Ge on Hf's site near the interface of monoclinic HfO2(001) on amorphous SiO2, in monoclinic HfO<sub>2</sub>, 0.5 Å from interface 2, at a 7-O coordinated site by HSE06 (remark: one site in one model) -> net spin polarization N↑ − N↓ in charge state -2 0.00 μ_B, minimum bond length at the Ge atom (Ge–O bond), charge state -2 1.790 Å, IAO partial charge on Ge (charge state -2) 0.91 e
N on O's site near the interface of SiO2 on Si(001), 0.3 Å into the Si from interface 2, at a site bonded to 2 Si by HSE06 (remark: one site in one model) -> net spin polarization N↑ − N↓ in charge state 0 1 μ_B, minimum bond length at the N atom (N–Si bond), charge state 0 1.640 Å, IAO partial charge on N (charge state 0) -1.02 e, Hirshfeld spin on the main spin-bearing atom, N, q = 0 0.28 μ_B